1. tetragonal PrMo<sub>2</sub>Si<sub>2</sub>C [P4/mmm]: DFT-r2SCAN formation energy -0.48 eV per atom
2. tetragonal Ce<sub>2</sub>Rh<sub>2</sub>In [P4/mbm]: DFT-r2SCAN formation energy -0.82 eV per atom